Simulation summary

r2SCAN predicts that a near-interface V_Si at the polar faces of 4H-SiC under nitrided SiO2 (3.8 Å into the 4H-SiC from interface 2, the C face, (000-1), of 4H-SiC against nitrided SiO2, at a site bonded to 4 C) (remark: one site in one model; the same calculation in HSE06 missed its lab check) has a Hubbard U of the defect level, U_eff, with q = -2 as the middle charge state of 0.42 eV and a Hubbard U of the defect level, U_eff, with q = -3 as the middle charge state of 0.57 eV.